r²SCAN ΔSCF on r²SCAN+rVV10 geometries predicts that a C atom (in C2H5OSi; bonded to 3 H and C) of the adsorbed product of the step O-H* + (O)2Si(OEt)2* → (O)3Si(OEt)* + EtOH (earlier: Si(OEt)4 binds at O-H and loses OEt as EtOH, then the grafted group loses OEt as EtOH to another O-H) on a-SiO2 functionalized with OH at 4.1 groups/nm² (adsorption density 0.69 nm⁻²) (remark: its lab check passed, but had no case like this; one small patch, and a learned potential made the glass; the surface is metastable, as it has a lower form; the product may have lower forms) has a binding energy Eb of the carbon 1s level with respect to the vacuum level of the surface without adsorbates (calibrated to one measured line) of 290.33 eV.

LAK on r²SCAN geometries gives an O atom (bonded to 2 Ga and 2 Zn; 2.48 Å from the defect) at an O vacancy (charge 0; the missing O was bonded to 1 Ga and 2 Zn; nearest metals Ga at 1.5 Å, Zn at 1.8 Å, Zn at 2.1 Å, Ga at 2.8 Å and Ga at 3.3 Å) in amorphous Ga-Zn oxide (Ga:Zn = 1:1) (remark: such values missed their lab check; a learned potential made the glass) an oxygen-17 quadrupolar coupling C_Q of 1.67 MHz.

r2SCAN gives interstitial He at the 30° Shockley partial in Si (space group Fd-3m) (Burgers vector 1/6⟨112⟩, line along ⟨110⟩, glide plane (111), core structure: glide set, with its core atoms paired along the line, one defect per 15.4 Å of line) (remark: this method missed its lab check) a defect–dislocation interaction energy at defect charge q = 0, with attraction counted as positive of 0.71 eV.

rev-vdW-DF2 predicts that the band of the O-H stretch of weakly hydrogen-bonded OH bonded to two Hf (one mode per cell) at the reacting site after the step O-H* + MoO2Cl2 → O-MoO2Cl* + HCl on hydroxylated (001) surface of monoclinic HfO2 with 7.6 bridging OH groups per nm² (computational cell 1.1 nm² in area) (remark: such values missed their lab check in r2SCAN+rVV10; the product may have lower forms) has a harmonic frequency of 3602 cm⁻¹.

r2SCAN gives an O atom (bonded to 4 In at 2.10 to 2.29 Å) in amorphous In-Ga-Zn oxide (In:Ga:Zn = 10:1:1) (defect-free, quenched sample 7) (remark: such values missed their lab check; a learned potential made the glass) an oxygen-17 quadrupolar coupling C_Q of 1.62 MHz and an electric field gradient asymmetry parameter of 0.79.

r²SCAN+rVV10 predicts that dimerized Si0.5Ge0.5(100) (2×1) with one H at each end of every dimer, after O adsorption at an areal density of 13.1 atoms per nm² (periodic surface cell, 1.23 nm² in area) (remark: a rebuilt layer, which a real surface needn't reach; one random arrangement of the alloy) has an average Bader charge before modification on lifted surface Si bonded to 2 added O of 0.09 e, a final mean Bader charge on lifted surface Si with 2 bonds to added O of 2.60 e, an average length of the intact Si–Ge back bonds before surface modification (lifted surface Si bonded to 2 added O) of 2.400 angstrom and a mean intact Si–Ge back-bond length after modification for a raised surface Si atom bound to 2 added O of 2.368 angstrom.

harmonic transition-state theory on r²SCAN+rVV10//rev-vdW-DF2 predicts that H transfer to the surface (SiH3CH3* → SiH2CH3* + H*) on the Si-terminated Mo3Si(110) slab with a preadsorbed O layer of 17.0 atoms nm⁻² (slab area 1.35 × 10⁻¹⁴ cm² per cell) (remark: the same calculation in rev-vdW-DF2 missed its lab check on clean surfaces' barriers; the layer has a lower arrangement that the search missed; the surface itself rearranges; counts from the reactant's rearranged layer; the top may be too high, as its layer is in a higher form than the reactant's; the search may have missed a lower arrangement of the layer; may include a further rebuilding of the surface) has a log10 of the reactive uptake coefficient at 300 °C, excluding site blocking by the layer of -7.6.

ωB97M-V/SMD//B3LYP-D4 predicts that the aqueous cleavage of the In-P bond of InCl2(H2O)-PH2 (a cluster model of InP) by OH⁻ (3 further explicit waters, etchant at 1 mol/L, hydrolysis) (remark: this method missed its lab check; includes the metal's uptake of water; the metal may hold too few waters) has a ΔE_elec of the In–P bond-breaking transition state TS2 vs. separated reactants of -82.3 kJ mol⁻¹ and a relative electronic energy of the product complex (separated reactants set to zero) of -83.3 kJ mol⁻¹.

binary-encounter-Bethe (BEB) theory on Hartree-Fock orbitals with an ωB97M-V threshold predicts that gaseous Sn(OEt)4 (name: tetraethoxotin) (remark: not checked against measurements) has a total EI cross section (70 eV) of 29.6 Å², a total EI cross section (100 eV) of 29.5 Å², a total EI cross section (200 eV) of 24.2 Å², a total EI cross section (500 eV) of 14.5 Å² and a total EI cross section (1000 eV) of 8.85 Å².

r2SCAN gives Ta on the Ru site at the coincidence interface between RuAl(110) and O-terminated α-quartz SiO2(0001) (most compressed Ru site substituted (one solute per 1.26 nm²), 10:6 commensurate cells, misorientation 0°, SiO2 strains 1.1% and -1%) (remark: not checked against measurements; an idealized interface, with no sites tried inside the SiO2; the partner has distorted; may not be fully relaxed; the host has moments that may be an artifact; the interface was relaxed in a higher electronic state) a bulk-to-segregation-site energy difference for the solute, substitutional in bulk RuAl as reference (negative = exothermic segregation) of 0.04 eV.

PBEsol on HSE06 geometries predicts that the v_{Ge}-In_{Ge} associate in diamond-cubic Ge (at the measured lattice, charge -2, spin 1/2, about C2h symmetry, nucleus: Ge with 4 Ge at 2.44 to 2.45 Å, 4.13 Å from the atom with the most spin, mean of 4 alike, the lower in isotropic coupling's size of 2 such) (remark: probably depends on the cell's size; sensitive to the k-mesh) has a net spin within the atom's Voronoi cell of 0.018 electrons.

r2SCAN predicts that the Mn_{Ga}-F_{N} associate in wurtzite GaN (net spin moment: 4 μB for charge 0, 5 μB for charge -1) (remark: one charge is never the lowest (negative U); may be a broken-symmetry spin state; it has rearranged away from the named sites; such barriers missed their lab check, and real ones can be far lower) has a classical electron capture barrier at charge 0 from the configuration coordinate diagram of 0.27 eV.

r²SCAN on r²SCAN+rVV10 geometries predicts that a surface Zr atom (bonded to 6 O, and to Cl of the adsorbate; 1.5 Å below the adsorbate-free surface's top heavy atom) beside reacted SOCl2 (split into OS (on O and Zr), HCl (with H from the slab, on Zr) and Cl (on Zr)) on hydroxylated m-ZrO2(-111) at a bridging OH coverage of 4.5 nm⁻² (adsorption density 0.75 nm⁻²) (remark: other products may be lower) has a ground-state Bader charge of Zr of 2.64 e and a Bader atomic charge q(Zr) in the core-hole final state, hole charge counted of 2.67 e.

HSE06 band edges on the r²SCAN+rVV10 line-up gives a zero-bias junction of w-Al0.67Sc0.33N(0001) with Ti-terminated TiN(111) on both sides (8 cation planes thick, ordered alloy with zigzag chains of the rarer cation, rock-salt TiN strained to fit the film, single domain, with 1/3 F added for each outermost cation at its top interface, polarized toward the top interface) (remark: this method missed its lab check; the electrode is strained by up to 5.6%) a Φn (P pointing away from the interface) of 0.92 eV, an electron injection barrier at the electrode to which the polarization points of 1.62 eV, a p-type SBH (polarization away from the interface) of 3.30 eV and a φBp at the interface where P points from the film into the electrode of 2.61 eV.

r2SCAN predicts that an O atom (bonded to 2 In and 3 Zn at 2.11 to 2.21 Å) in amorphous ternary oxide containing indium and zinc in a mole ratio of 1 to 2 (no defects, quench #3) (remark: such values missed their lab check; a learned potential made the glass) has an oxygen-17 quadrupolar coupling C_Q of -1.70 MHz and an electric field gradient asymmetry parameter of 0.59.

optB88-vdW on rev-vdW-DF2 geometries predicts that an ordered monolayer of the amine C4H11N (R-NH2 → RNH2*, R = butyl) on bare AlN(10-10) (4.32 molecules per nm², 2 per cell) (remark: this kind of calculation missed its lab check; such changes were mostly too negative; protons moved, so the layer isn't quite the equation's product) has a coating-induced vacuum level shift without band bending of -0.37 eV.

PBEsol ΔSCF on r²SCAN+rVV10 geometries predicts that a Ti atom (in Cl3Ti; bonded to 3 Cl, and to 3 O of the surface) of the adsorbed product of the step O-H* + TiCl4 → O-TiCl3* + HCl on hydroxylated (010) face of beta-Ga2O3 bearing 5.8 terminal and 5.8 bridging OH groups per square nanometer (adsorption density 0.73 nm⁻²) (remark: not checked against measurements; the product may have lower forms; less sure, as electrons probably drifted into a level that the hole pulls down; less sure for a transition metal in a compound) has a ΔEB(Ti 2p3/2) relative to Ti bound to 4 Cl in TiCl4(g) of -1.68 eV.

ωB97X-D3(BJ) gives the product-side complex on the gas-phase ligand-exchange pathway from Hf(CH3O)4 + GeH4 to HfH(CH3O)3 + GeH3OCH3 (singlet state) a distance between the Hf and O atoms whose bond is broken in the reaction of 2.27 angstrom, a Hf-O Mayer bond order (bond broken by the reaction) of 0.31, a distance between the Ge and H atoms whose bond is broken in the reaction of 2.54 angstrom, a Ge-H Mayer bond order (bond broken by the reaction) of 0.10, a d(Hf–H) for the bond formed by the reaction of 1.91 angstrom and a MBO of the Hf–H bond that forms in the reaction of 0.84.

HSE06 ΔSCF on r²SCAN geometries predicts that Bi_{Cd} in sphalerite-type CdTe (charge +1, atom: Te with 3 Cd at 2.88 Å and 1 Bi at 3.02 Å, 3.0 Å from the defect) (remark: such values missed their lab check, which had only other elements) has a Te 3d core-level shift relative to the perfect crystal of 0.32 eV.

r²SCAN+rVV10 gives the reaction Si-C + CH3OH → Si-OCH3 + H-C of one molecule with one Si-C bond in a-SiOC (9 at.% C, H-free, Si42C10O64 supercell) (at one 1.93 Å bond picked as typical, with the attacked Si bonded to 2 O and 2 C, and the leaving C to 4 Si at angles of 109°, 113° and 117° to the bond, at the transition state) (remark: the glass is a bond-switching model) a net Bader charge of the silicon atom under attack of 3.02 e, a leaving C Bader charge of -2.53 e, a Bader charge of the molecule-derived O of -1.29 e and a net atomic charge of the transferred H from Bader analysis of 0.40 e.

DD-r²SCAN predicts that a vacancy of C next to interstitial H in C (space group Fd-3m) (net spin 1 μB at charge 0 and 2 μB at charge -1) (remark: may be a broken-symmetry spin state) has a mass-weighted lattice relaxation ΔQ between the 0 and -1 charge states of 0.37 amu^½ Å and a peak atomic displacement for the 0/-1 charge-state pair of 0.06 angstrom.

PBEsol gives a single Ag adatom on bare RuAl(110) (unreacted with the surface) (remark: the same calculation in r2SCAN+rVV10 missed its lab check) an Eb = E_slab + E_atom − E_slab+atom of 2.79 eV.

HSE06 on r²SCAN+rVV10 geometries gives polar Pca2₁ ZrO2 with cation-site fractions of 3.12% Si and 3.12% Ce (at zero stress, one Zr30SiCeO64 SQS realization, spatially uniform switching, roles of polar and spacer layers exchanged) (remark: not checked against measurements) a polarization switching barrier of 14.3 meV per formula unit.

TASK gives a V_N carrying 2 extra H atoms near the Al2O3/GaN(0001) heterointerface (1.5 Å into the GaN from its (0001) gallium-face interface with Al2O3 (interface 1)) (remark: one site in one model; the same calculation in HSE06 missed its lab check) an E(+1/-1) − EV, with EV of GaN of 2.44 eV.